Simulation summary

At the transition-state theory on optB88-vdW//r²SCAN+rVV10 level, dicarbonyl(cyclopentadienyl)cobalt adsorbed on a full inhibitor layer of butanethiol (bound by BuSH → C4H9S* + ½ H2; 6.1 per nm²) on clean Cu(111) (1.48 nm² periodic slab, gas held at 10 Pa) (remark: not checked against measurements; with estimated vibrations) shows a log10 of the equilibrium fractional coverage of the molecular (non-dissociated) precursor state at 250 °C, ignoring its reactions of -9.0.
At the transition-state theory on optB88-vdW//r²SCAN+rVV10 level, GaCl3 adsorbed on a full inhibitor layer of aniline (bound by aniline + OH* → C6H6N* + H2O; 4.2 per nm²), less one molecule per cell, on amorphous HfO₂ with 6.7 OH/nm² (1.19 nm² periodic slab, gas held at 10 Pa) (remark: not checked against measurements; one patch of a glass that a learned potential made; with estimated vibrations) shows a log10 of the equilibrium fractional coverage of the molecular (non-dissociated) precursor state at 250 °C, ignoring its reactions of -2.2.
According to transition-state theory on optB88-vdW//r²SCAN+rVV10, MoF6 adsorbed on a full inhibitor layer of aniline (bound by aniline → C6H6N* + ½ H2; 2.7 per nm²) on clean W(110) (1.48 nm² periodic slab, gas held at 10 Pa) (remark: not checked against measurements; with estimated vibrations) has a log10 of the equilibrium fractional coverage of the molecular (non-dissociated) precursor state at 400 °C, ignoring its reactions of 0.0.
At the transition-state theory on optB88-vdW//r²SCAN+rVV10 level, bis(hexafluoroacetylacetonato)copper adsorbed on a full inhibitor layer of aniline (bound by aniline → C6H6N* + ½ H2; 1.9 per nm²) on clean Ru(0001) (1.57 nm² periodic slab, gas held at 10 Pa) (remark: not checked against measurements; with estimated vibrations) shows a log10 of the equilibrium fractional coverage of the molecular (non-dissociated) precursor state at 250 °C, ignoring its reactions of 0.0.
According to transition-state theory on r²SCAN+rVV10, (2,4-dimethylpentadienyl)(ethylcyclopentadienyl)ruthenium adsorbed on hydroxylated monoclinic ZrO2(-111), with 4.5 bridging OH per nm² (1.33 nm² cell, gas at 10 Pa) (remark: not checked against measurements) has a log10 of the equilibrium fractional coverage of the molecular (non-dissociated) precursor state at 250 °C, ignoring its reactions of -5.0.
According to transition-state theory on ωB97M-V//r²SCAN+rVV10, H2 adsorbed on amorphous SiO₂ at an OH density of 4.1 per nm² on which Ru(cymene)(chd) has bound as O-Ru(cymene)(chd·H)* by taking H from a surface O-H* (1.45 nm² periodic slab, gas held at 10 Pa) (remark: not checked against measurements; one patch of a glass that a learned potential made; the precursor's own reaction is doubtful; the slab has a lower form) has a log10 of the equilibrium fractional coverage of the molecular (non-dissociated) precursor state at 250 °C, ignoring its reactions of -5.9.
At the transition-state theory on rev-vdW-DF2//r²SCAN+rVV10 level, MoCl5 adsorbed on a full inhibitor layer of octylphosphonic acid (bound by OctPO3H2 → PC8H18O3* + ½ H2; 5.0 per nm²) on pristine TiN(100) (1.78 nm² periodic slab, gas held at 10 Pa) (remark: not checked against measurements; the adsorbed precursor is ionized, so this holds only at about one per cell; with estimated vibrations) shows a log10 of the equilibrium fractional coverage of the molecular (non-dissociated) precursor state at 400 °C, ignoring its reactions of -7.3.
At the transition-state theory on HSE06-D3(BJ)//r²SCAN+rVV10 level, HfCl4 adsorbed on a full inhibitor layer of ethanol (bound by EtOH + OH* → C2H5O* + H2O; 3.4 per nm²), less one molecule per cell, on amorphous MoO₃ with an OH density of 4.1 nm⁻², as a model of native Mo oxide (1.46 nm² periodic slab, gas held at 10 Pa) (remark: not checked against measurements; one patch of a glass that a learned potential made; with estimated vibrations) shows a log10 of the equilibrium fractional coverage of the molecular (non-dissociated) precursor state at 250 °C, ignoring its reactions of -0.4.
At the transition-state theory on rev-vdW-DF2//r²SCAN+rVV10 level, MoCl5 adsorbed on a full inhibitor layer of (dimethylamino)trimethylsilane (bound by SiMe3(NMe2) → SiC5H14N* + ½ H2; 2.0 per nm²) on bare Rh(111) (0.99 nm² cell, gas at 10 Pa) (remark: not checked against measurements; its electronic state is in doubt; r2SCAN+rVV10's magnetism here may be an artefact; the inhibitors move aside, over an unknown barrier; with estimated vibrations) shows a log10 of the equilibrium fractional coverage of the molecular (non-dissociated) precursor state at 400 °C, ignoring its reactions of 0.0.
According to transition-state theory on rev-vdW-DF2//r²SCAN+rVV10, tricarbonyl(trimethylenemethane)ruthenium adsorbed on a full inhibitor layer of 1,2-ethanedithiol (bound by ethanedithiol + NH2* → C2H5S2* + NH3; 3.4 per nm²), less one molecule per cell, on amorphous Si₃N₄ film surface with NH₂ and NH site densities of 4.3 and 4.3 nm⁻², respectively (1.16 nm² periodic slab, gas held at 10 Pa) (remark: not checked against measurements; one patch of a glass that a learned potential made; the reference layer relaxed to a lower form; the slab has a lower form; with estimated vibrations) has a log10 of the equilibrium fractional coverage of the molecular (non-dissociated) precursor state at 250 °C, ignoring its reactions of -7.8.
According to transition-state theory on HSE06-D3(BJ)//r²SCAN+rVV10, H2 adsorbed on a full inhibitor layer of trimethoxy(propyl)silane (bound by Si(nPr)(OMe)3 + H* → SiC5H13O2* + CH4O; 2.0 per nm²) on amorphous WO3 with 4.1 OH per nm² (a model of tungsten's native oxide) (1.46 nm² cell, gas at 10 Pa) (remark: r2SCAN+rVV10 missed its lab check on layers' densities and losses; one patch of a glass that a learned potential made) has a log10 of the equilibrium fractional coverage of the molecular (non-dissociated) precursor state at 250 °C, ignoring its reactions of -7.6.
At the transition-state theory on rev-vdW-DF2//r²SCAN+rVV10 level, H2 adsorbed on AlN(0001), with NH2 on three in four of the top Al atoms and NH3 on the rest, carrying the product of Ru(chd)(CO)3 → Ru(chd)(CO)2* + CO (1.00 nm² cell, gas at 10 Pa) (remark: not checked against measurements; the polar slab has an unscreened field) shows a log10 of the equilibrium fractional coverage of the molecular (non-dissociated) precursor state at 250 °C, ignoring its reactions of -8.1.
At the transition-state theory on r²SCAN+rVV10 level, tetrakis(dimethylamido)hafnium adsorbed on a full inhibitor layer of (dimethylamino)trimethylsilane (bound by SiMe3(NMe2) + H* → SiC3H9* + C2H7N; 3.4 per nm²) on Si(100)-(2×1), with one OH and one H on each dimer, and every OH on the same side of the row (1.18 nm² cell, gas at 10 Pa) (remark: not checked against measurements; with estimated vibrations) shows a log10 of the equilibrium fractional coverage of the molecular (non-dissociated) precursor state at 250 °C, ignoring its reactions of -10.5.
According to transition-state theory on rev-vdW-DF2//r²SCAN+rVV10, MoCl5 adsorbed on ZnO(0001) (wurtzite, hydroxylated, bridging OH 5.6/nm²) (1.08 nm² periodic slab, gas held at 10 Pa) (remark: not checked against measurements; includes a rearrangement of the surface; the polar slab has an unscreened field) has a log10 of the equilibrium fractional coverage of the molecular (non-dissociated) precursor state at 250 °C, ignoring its reactions of 0.0.
According to transition-state theory on rev-vdW-DF2//r²SCAN+rVV10, tetrakis(dimethylamido)hafnium adsorbed on a full inhibitor layer of (dimethylamino)trimethylsilane (bound by SiMe3(NMe2) → SiC3H9* + C2H6N*; 1.1 per nm²), less one molecule per cell, on (110) face of molybdenum with a half monolayer of atomic oxygen adsorbed in threefold hollow positions (2×1 periodicity) (1.82 nm² periodic slab, gas held at 10 Pa) (remark: not checked against measurements; with estimated vibrations) has a log10 of the equilibrium fractional coverage of the molecular (non-dissociated) precursor state at 250 °C, ignoring its reactions of 0.0.
At the transition-state theory on rev-vdW-DF2//r²SCAN+rVV10 level, tris(acetylacetonato)ruthenium adsorbed on bare C54-TiSi2(001) (1.57 nm² cell, gas at 10 Pa) (remark: not checked against measurements; crowded by its periodic images; the adsorbed molecule has a nearly broken bond; the slab has a lower form) shows a log10 of the equilibrium fractional coverage of the molecular (non-dissociated) precursor state at 250 °C, ignoring its reactions of 0.0.
According to transition-state theory on optB88-vdW//r²SCAN+rVV10, tricarbonyl(trimethylenemethane)ruthenium adsorbed on a full inhibitor layer of butylphosphonic acid (bound by BuPO3H2 → PC4H10O3* + ½ H2; 5.4 per nm²) on clean Co(0001) (1.47 nm² periodic slab, gas held at 10 Pa) (remark: not checked against measurements; with estimated vibrations) has a log10 of the equilibrium fractional coverage of the molecular (non-dissociated) precursor state at 250 °C, ignoring its reactions of -10.1.
At the transition-state theory on ωB97M-V//r²SCAN+rVV10 level, H2 adsorbed on a full inhibitor layer of (dimethylamino)dimethyl(octyl)silane (bound by SiMe2(nOct)(NMe2) + H* → SiC10H23* + C2H7N; 2.7 per nm²) on amorphous Al₂O₃ with 7.2 OH/nm² (1.11 nm² periodic slab, gas held at 10 Pa) (remark: r2SCAN+rVV10 missed its lab check on layers' densities and losses; includes a surface proton's move; one patch of a glass that a learned potential made; the slab has a lower form) shows a log10 of the equilibrium fractional coverage of the molecular (non-dissociated) precursor state at 250 °C, ignoring its reactions of -7.8.
According to transition-state theory on r²SCAN+rVV10, bis(ethylcyclopentadienyl)ruthenium adsorbed on a full inhibitor layer of (dimethylamino)trimethylsilane (bound by SiMe3(NMe2) + H* → SiC3H9* + C2H7N; 2.8 per nm²) on model of the native oxide film on cobalt, wurtzite CoO(0001) with bridging OH at a surface density of 5.7 nm⁻² (1.40 nm² periodic slab, gas held at 10 Pa) (remark: not checked against measurements; with estimated vibrations) has a log10 of the equilibrium fractional coverage of the molecular (non-dissociated) precursor state at 250 °C, ignoring its reactions of -9.5.
According to transition-state theory on r²SCAN+rVV10, tetrakis(dimethylamido)molybdenum adsorbed on model Ru native oxide: disordered RuO₂ overlayer on Ru(0001), 3.8 OH per nm² (1.57 nm² periodic slab, gas held at 10 Pa) (remark: not checked against measurements; includes a change of the surface's moments; includes a rearrangement of the surface; one patch of a glass that a learned potential made) has a log10 of the equilibrium fractional coverage of the molecular (non-dissociated) precursor state at 250 °C, ignoring its reactions of 0.0.